Computed values

WC run on PtCu2Al [F-43m], (110) surface, 8.4 Å film finished: calculated band gap = 0.00 eV
DFT-r2SCAN run on (110)-oriented cubic AuMoTi₂ surface [Fm3̄m], 11.1 Å thin film finished: calculated band gap = 0.00 eV
BEEF-vdW run on orthorhombic GaInTe₅ [Cmc2₁] finished: calculated band gap = 0.91 eV
EV93 run on Ir2Ni [Immm], (010) surface, 12.9 Å film finished: calculated band gap = 0.00 eV
HISS run on ScRu2P2 [I4/mmm], (100) surface, 4.0 Å film finished: calculated band gap = 0.00 eV
DFT-PBEsol run on (101̄0)-oriented rhombohedral InRuZr₆ surface [R3̄], 11.7 Å thin film finished: calculated band gap = 0.00 eV
DFT (LDA) run on (100)-oriented orthorhombic PtCaGe surface [Imm2], 10.8 Å thin film finished: calculated band gap = 0.00 eV
DFT-HSE06 run on (100)-oriented tetragonal Al₃PAs₂ surface [I4̄m2], 6.0 Å thin film finished: calculated band gap = 0.90 eV
DFT-HSE06 run on (010)-oriented monoclinic AgH₃NBr surface [P2₁/m], 8.9 Å thin film finished: calculated band gap = 3.73 eV
DFT (LDA) run on rhombohedral TaZr₃Se₈ [R3̄m], sheet, 2-layer finished: calculated band gap = 0.00 eV
DFT-r2SCAN run on (100)-oriented orthorhombic Al₂MoTi surface [Imm2], 12.2 Å thin film finished: calculated band gap = 0.00 eV
HISS run on K2ZnF4 [I4/mmm] finished: calculated band gap = 7.81 eV
PBEsol+DMFT run on Fe2Co3Pt5 [P4/mmm] finished: calculated band gap = 0.00 eV
HISS run on Cs2LiFeCl6, (110) film, about 14 Å thick, with F for the outermost Cl finished: calculated band gap = 3.82 eV
DFT-HSE06 run on VRh8, (100) film, about 8 Å thick ({110} on the underlying cubic axes) finished: calculated band gap = 0.00 eV
HSEsol run on (110)-oriented tetragonal Al₂Ag₅ surface [I4/mmm], 4.3 Å thin film finished: calculated band gap = 0.00 eV